Formula, Symmetry, Method, Result
NiAuIn2, #164, PET-OMat-S (machine-learned potential), shear modulus (Hill average) 24.84 GPa; Young's modulus (Hill average) 67.24 GPa; elastic constant C11 97.92 GPa; elastic constant C12 65.22 GPa; elastic constant C13 53.90 GPa; elastic constant C33 155.3 GPa
Al4GaNAs4, #82, GFN1-xTB (tight binding), shear modulus (Hill average) 32.83 GPa; Young's modulus (Hill average) 85.12 GPa; elastic constant C11 107.4 GPa; elastic constant C12 47.35 GPa; elastic constant C13 54.93 GPa; elastic constant C33 97.54 GPa
BeIn2SiN4, #121, SevenNet-0 (machine-learned potential), shear modulus (Hill average) 69.67 GPa; Young's modulus (Hill average) 180.9 GPa; elastic constant C11 203.0 GPa; elastic constant C12 111.5 GPa; elastic constant C13 119.3 GPa; elastic constant C33 244.4 GPa
Li2AgSbS4, #121, MACE-MPA-0 (machine-learned potential), shear modulus (Hill average) 13.29 GPa; Young's modulus (Hill average) 35.02 GPa; elastic constant C11 44.50 GPa; elastic constant C12 30.23 GPa; elastic constant C13 26.67 GPa; elastic constant C33 36.25 GPa
CsRbS, #194, PBEsol, shear modulus (Hill average) 10.51 GPa; Young's modulus (Hill average) 26.51 GPa; elastic constant C11 40.47 GPa; elastic constant C12 23.21 GPa; elastic constant C13 9.81 GPa
Hg4SSe2Te, #160, Stillinger-Weber (force field), shear modulus (Hill average) 17.21 GPa; Young's modulus (Hill average) 46.39 GPa; elastic constant C11 73.51 GPa; elastic constant C12 39.04 GPa; elastic constant C13 37.77 GPa; elastic constant C33 82.29 GPa
InGa4As5, I-4m2, GFN1-xTB (tight binding), shear modulus (Hill average) 25.09 GPa; Young's modulus (Hill average) 65.94 GPa; elastic constant C11 98.14 GPa; elastic constant C12 31.84 GPa; elastic constant C13 47.01 GPa; elastic constant C33 83.71 GPa
Ba4Se2BrCl3, #8, PET-OMAD-S+D3(BJ) (machine-learned potential), shear modulus (Hill average) 14.71 GPa; Young's modulus (Hill average) 38.88 GPa; Poisson's ratio (Hill average) 0.321; longitudinal speed of sound in a polycrystal 3.494 km/s; transverse speed of sound in a polycrystal 1.794 km/s; elastic Debye temperature 187.5 K
Ca2PtCu3, R-3m, PET-OMat-S (machine-learned potential), shear modulus (Hill average) 27.05 GPa; Young's modulus (Hill average) 72.88 GPa; elastic constant C11 108.7 GPa; elastic constant C12 60.74 GPa; elastic constant C13 61.15 GPa; elastic constant C33 134.1 GPa
EuPd2Pt2Ag, #44, SevenNet-0 (machine-learned potential), shear modulus (Hill average) 42.53 GPa; Young's modulus (Hill average) 115.1 GPa; Poisson's ratio (Hill average) 0.354; longitudinal speed of sound in a polycrystal 3.822 km/s; transverse speed of sound in a polycrystal 1.819 km/s; elastic Debye temperature 230.0 K
CdZn4Se4Te, #44, Stillinger-Weber (force field), shear modulus (Hill average) 28.00 GPa; Young's modulus (Hill average) 73.49 GPa; Poisson's ratio (Hill average) 0.312; longitudinal speed of sound in a polycrystal 4.331 km/s; transverse speed of sound in a polycrystal 2.263 km/s; elastic Debye temperature 258.4 K
TiNbMn2, P4/mmm, PET-OMat-S (machine-learned potential), shear modulus (Hill average) 72.68 GPa; Young's modulus (Hill average) 192.6 GPa; elastic constant C11 339.3 GPa; elastic constant C12 108.1 GPa; elastic constant C13 103.7 GPa; elastic constant C33 337.8 GPa
ZrPtGe, #216, PET-OMat-S (machine-learned potential), shear modulus (Hill average) 56.58 GPa; Young's modulus (Hill average) 149.8 GPa; elastic constant C11 197.4 GPa; elastic constant C12 113.7 GPa; elastic constant C44 69.24 GPa; Poisson's ratio (Hill average) 0.324
Ag3AuS2, #155, PET-OMat-S (machine-learned potential), shear modulus (Hill average) 5.79 GPa; Young's modulus (Hill average) 16.40 GPa; elastic constant C11 46.79 GPa; elastic constant C12 29.97 GPa; elastic constant C13 24.80 GPa; elastic constant C33 42.54 GPa
Al5NPAs3, #8, GFN1-xTB (tight binding), shear modulus (Hill average) 32.61 GPa; Young's modulus (Hill average) 84.64 GPa; highest zone-centre vibration of the computed cell 479.8 cm⁻¹; Poisson's ratio (Hill average) 0.298; Vickers hardness (empirical estimate) 4.924 GPa; longitudinal speed of sound in a polycrystal 5.684 km/s
CdHgMg4S6, P3m1, PET-OMat-S (machine-learned potential), shear modulus (Hill average) 18.04 GPa; Young's modulus (Hill average) 48.64 GPa; elastic constant C11 79.31 GPa; elastic constant C12 45.95 GPa; elastic constant C13 37.06 GPa; elastic constant C33 81.04 GPa